Simulation summary

r2SCAN+rVV10 run on 0.25 ML O(hcp)/Ru(0001)-(2×2), surface O atom (bonded to 2 Ru, and to C of the adsorbate; 0.4 Å above the adsorbate-free surface's top heavy atom) beside intact adsorbed CpH, at a coverage of 0.99/nm² (remark: a bond of the surface opens) finished: shortest O–Ru bond length = 2.08 Å, maximum bond distance r_max(O–Ru) = 2.16 Å, oxygen–carbon bond distance to the adsorbate = 1.44 Å